Calculated properties

Formula, System, Method, Remark, Result
atomic fluorine (one atom) on free-standing pristine ML 1H-MoS₂, at the transition state for passing through, r2SCAN+rVV10, bonds of the sheet break open, perpendicular distance to the sheet mid-plane 0.97 Å; F Bader charge -0.72 e; m_F within the PAW augmentation sphere 0.09 μB; minimum F(guest)–Mo(sheet) distance 2.05 Å; maximum atomic displacement in the sheet 0.94 Å; sheet distortion energy ΔE_dist 3.50 eV
single Cd atom on free-standing ML 1T-PtS₂ with a top-bottom S vacancy pair at the shortest possible separation, where it lands, r2SCAN+rVV10, this method missed its lab check, perpendicular distance from the mid-plane of the sheet 1.76 Å
single Re atom on unsupported 1H-phase WS₂ monolayer with a pore left by removing one W and its full shell of six S, where it lands, r2SCAN+rVV10, this method missed its lab check, perpendicular distance from the mid-plane of the sheet 0.00 Å
one H atom on free-standing graphene with a divacancy whose 4 rim atoms are replaced by N and O in turn, where it lands, r2SCAN+rVV10, -, perpendicular distance to the sheet mid-plane 0.00 Å; H Bader charge 0.57 e; m_H within the PAW augmentation sphere 0.00 μB; minimum H(guest)–N(sheet) distance 1.02 Å; maximum atomic displacement in the sheet 0.06 Å; total magnetization 0.00 μB